First-principles data

Compound, Symmetry, Functional, Mass of Th per volume by the RPA [g/cm³]
orthorhombic Al2Th2C3, Pnnm, derived from the RPA on the volume (on r2SCAN's orbitals), 6.98
orthorhombic Th2Si3, Imm2, derived from the RPA on the volume (on r2SCAN's orbitals), 6.70
Th3AlC3, P4/mmm, derived from the RPA on the volume (on r2SCAN's orbitals), 8.71
orthorhombic Th4BS3, Cmmm, derived from the RPA on the volume (on r2SCAN's orbitals), 8.36
tetragonal Pt4Th2P3, I-4m2, derived from the RPA on the volume (on r2SCAN's orbitals), 4.65
tetragonal Cr2ThSi2, I4/mmm, derived from the RPA on the volume (on r2SCAN's orbitals), 4.39
Th2AlSi2, P4/mbm, derived from the RPA on the volume (on r2SCAN's orbitals), 6.87
tetragonal Th2SbN2, I4/mmm, derived from the RPA on the volume (on r2SCAN's orbitals), 6.86
rhombohedral ThB2C, R-3m, derived from the RPA on the volume (on r2SCAN's orbitals), 7.84
Th2Cu2Pb, Cmmm, derived from the RPA on the volume (on r2SCAN's orbitals), 6.63
rocksalt thorium mononitride, -, derived from the RPA on the volume (on r2SCAN's orbitals), 11.23
hexagonal Th2YB6C3, P6/mmm, derived from the RPA on the volume (on r2SCAN's orbitals), 5.46
ThMoC2, Pnma, derived from the RPA on the volume (on r2SCAN's orbitals), 6.82
orthorhombic Th3La3Si4, Amm2, derived from the RPA on the volume (on r2SCAN's orbitals), 4.37